Simulation summary

IrKS2 (R-3m, #166), (11-20)-oriented surface, 5.6-Å-thick slab by DFT (LDA) → calculated bandgap 0.00 eV